At the GGA-PBEsol level, Zn2SeS (space group Pmn21) shows an average volume per atom of 21 Å³/atom.